Calculations on the erbium bismuth telluride ErBiTe3 (R3m) with r²SCANh yield a formation energy of -0.97 eV per atom.
Calculations on the vanadium cobalt boride V3Co20B6 (Fm-3m) with r²SCAN yield a formation energy of -0.19 eV per atom.
Experiment gives LaPd (Cmcm) a formation enthalpy of -150 kJ/mol (298 K, high temperature calorimetry). Calculations on intermetallic LaPd (Cmcm) with r²SCAN yield a formation energy of -0.85 eV per atom.
Calculations on the scandium selenide Sc5Se6 (C2/m) with r²SCAN+rVV10 yield a formation energy of -1.96 eV per atom.